Calculated properties

cubic InAs [F-43m, #216], (110) facet, 19.4 Å slab, relaxed in the 1×1 cell, cut between atomic planes 2.16 Å apart, with In and As outermost on both sides, for the As atom 2.44 Å below the outermost atom by DFT (r2SCAN) => outward displacement from the ideal bulk position -0.03 Å, magnitude of the lateral shift from the unrelaxed bulk position 0.01 Å, Bader effective charge Q -0.82 e, minimum As-In distance 2.609 Å
cubic RuAl [Pm-3m, #221], [1-10] step on the (110) surface, unreconstructed, one layer high, from the vicinal (3 3 -1) surface with terraces 8.9 Å wide, second lowest-energy edge termination in PBEsol at midway chemical potentials, whose least coordinated atom is Ru with 7 neighbours, with 0.5 fewer Al atoms per period than the crystal and its terraces would have, for the Ru atom with 13 neighbours within 3.09 Å by DFT (PBEsol) => z − z_bulk (z along the outward normal of the vicinal surface) 0.29 Å, mean bond-length relaxation (d − d_bulk)/d_bulk 1.4 %, mean energy of the filled d states (EF set to zero) -2.41 eV
cubic TaC [Fm-3m, #225], (111) facet, 15.5 Å slab, relaxed in the 1×1 cell, cut between atomic planes 1.29 Å apart, with C outermost on one side and Ta on the other, on the side cut with Ta outermost, for the Ta atom 2.44 Å below the outermost atom by DFT (r2SCAN) => outward displacement from the ideal bulk position 0.04 Å, magnitude of the lateral shift from the unrelaxed bulk position 0.00 Å, Bader effective charge Q 1.88 e, minimum Ta-C distance 2.247 Å
cubic AuAl2 [Fm-3m, #225], (100) facet, fluorite-type structure, 18.0 Å slab, relaxed in the 1×1 cell, cut between atomic planes 1.50 Å apart, with Al outermost on one side and Au on the other, on the side cut with Al outermost, for the outermost Al atom by DFT (r2SCAN) => outward displacement from the ideal bulk position -0.02 Å, magnitude of the lateral shift from the unrelaxed bulk position 0.00 Å, Bader effective charge Q 0.95 e, minimum Al-Au distance 2.575 Å
cubic Mo [Im-3m, #229], [1-11] step on the (110) surface, unreconstructed, one layer high, from the vicinal (6 5 -1) surface with terraces 14.1 Å wide, for the Mo atom with 8 neighbours within 3.25 Å by DFT (PBEsol) => z − z_bulk (z along the outward normal of the vicinal surface) -0.19 Å, mean bond-length relaxation (d − d_bulk)/d_bulk -2.9 %, mean energy of the filled d states (EF set to zero) -2.22 eV
cubic TiN [Fm-3m, #225], [011] step on the (100) surface, unreconstructed, one layer high, from the vicinal (5 -1 1) surface with terraces 7.4 Å wide, second lowest-energy edge termination in PBEsol at midway chemical potentials, whose least coordinated atom is Ti with 3 neighbours, with 0.5 fewer N atoms per period than the crystal and its terraces would have, mean over the N atoms with 5 neighbours within 2.53 Å by DFT (PBEsol) => z − z_bulk (z along the outward normal of the vicinal surface) 0.06 Å, mean bond-length relaxation (d − d_bulk)/d_bulk -0.8 %
cubic Rh [Fm-3m, #225], [011] step on the (100) surface, unreconstructed, one layer high, from the vicinal (5 -1 1) surface with terraces 6.7 Å wide, for the Rh atom with 7 neighbours within 3.20 Å by DFT (PBEsol) => z − z_bulk (z along the outward normal of the vicinal surface) -0.14 Å, mean bond-length relaxation (d − d_bulk)/d_bulk -1.9 %, mean energy of the filled d states (EF set to zero) -2.30 eV
Al3Sc, open step along [11-2] on the (111) surface, L12 structure, unreconstructed, one layer high, from the vicinal (243) surface with terraces 8.6 Å wide, lowest-energy edge termination in PBEsol at midway chemical potentials, whose least coordinated atom is Sc with 6 neighbours, with 0.33 more Sc atoms per period than the crystal and its terraces would have, for the Al atom with 11 neighbours within 3.46 Å by DFT (PBEsol) => z − z_bulk (z along the outward normal of the vicinal surface) 0.09 Å, mean bond-length relaxation (d − d_bulk)/d_bulk 0.8 %
cubic LiF [Fm-3m, #225], (100) facet, 16.0 Å slab, relaxed in the 1×1 cell, cut between atomic planes 1.99 Å apart, with Li and F outermost on both sides, for the Li atom 0.06 Å below the outermost atom by DFT (r2SCAN) => outward displacement from the ideal bulk position -0.04 Å, magnitude of the lateral shift from the unrelaxed bulk position 0.00 Å, Bader effective charge Q 0.92 e, minimum Li-F distance 1.957 Å
cubic Cu [Fm-3m, #225], kink in the [1-10]-oriented step on the (110) surface, unreconstructed, from the vicinal (15 17 -3) surface with kinks 7.6 Å apart and terraces 9.5 Å wide, mean over the Cu atoms with 11 neighbours within 3.03 Å by DFT (PBEsol) => z − z_bulk (z along the outward normal of the vicinal surface) 0.03 Å, mean bond-length relaxation (d − d_bulk)/d_bulk -0.4 %, mean energy of the filled d states (EF set to zero) -2.82 eV
hexagonal Ru [P6_3/mmc, #194], [-12-10] step (for a miscut toward (0001)) on the (10-11) surface, unreconstructed, terrace ending in a close pair of planes, one layer high, from the vicinal (30-34) surface with terraces 15.6 Å wide, lowest-energy edge termination in PBEsol, whose least coordinated atom is Ru with 7 neighbours, mean over the Ru atoms with 8 neighbours within 3.15 Å by DFT (PBEsol) => z − z_bulk (z along the outward normal of the vicinal surface) -0.10 Å, mean bond-length relaxation (d − d_bulk)/d_bulk -1.5 %, mean energy of the filled d states (EF set to zero) -2.62 eV
tetragonal WSi2 [I4/mmm, #139], (100) facet, C11b structure, 16.1 Å slab, relaxed in the 1×1 cell, cut between atomic planes 1.61 Å apart, with W and Si outermost on both sides, for the outermost Si atom by DFT (r2SCAN) => outward displacement from the ideal bulk position 0.34 Å, magnitude of the lateral shift from the unrelaxed bulk position 1.71 Å, Bader effective charge Q -0.04 e, d_min(Si-Si) 2.247 Å